First-principles data

[DFT (r2SCAN)] trigonal Hf2N3Na (P-3m1): V/N = 12.6 Å³ per atom
[PET-OMAD-S (machine-learned potential)] trigonal As2Mg2Y (P-3m1): V/N = 21.9 Å³ per atom